The (1 0 0) facet of ScGaO<sub>3</sub> in C2/m, #12 was studied in the study of adsorption in HSE06 (starting from r²SCAN's structures), where its E<sub>ad</sub> of H using HSE06 equals 2.16 eV.

Within r2SCAN, beta-PdBi<sub>2</sub> is found to have a density of 11.50 g/cc, a cohesive energy of 3.04 eV/atom and a density of states at the Fermi level of 0.43 per eV per atom. As measured, it has a density of 11.87 g/cm³ (β, X-ray density).

Within r2SCAN, the (0 0 1) facet of ZrGaGe<sub>2</sub> in Cmcm, #63 is found to have a surface energy σ of 1.0 J m-2.

Sc<sub>6</sub>Ti<sub>10</sub>C<sub>15</sub> in Im-3m, #229 was studied in r2SCAN, where its G-modulus equals 141 GPa and its elastic modulus (E) equals 343 GPa.